First-principles data

Crystal	Symmetry	Case	Method	Remark	ΔE$_{sub}$ [eV]
L12 PdCu3	Pm-3m	Cr substituting for Pd, 1 in 8	AM05	doubtful: it includes the strain energy of another functional's geometry	1.55
antiperovskite SnBa$_{3}$O	Pm$\bar{3}$m	chlorine replacing oxygen, 1 in every 8 substituted	AM05	doubtful: it includes the strain energy of another functional's geometry	2.42
Sn$_{3}$Pb$_{3}$S$_{4}$Se$_{2}$	P$\bar{1}$	aluminum replacing tin (next to 3 S and 3 Se), 1 in every 9 substituted	r2SCAN meta-GGA	doubtful: the cells may differ in a second way, such as a distortion that only some of them made, so their differences needn't come from the stated change	-0.55
W2V2S7Se	P3m1	Cl substituting for S (site 6 of 7), 1 in 21	rVV10	-	-0.50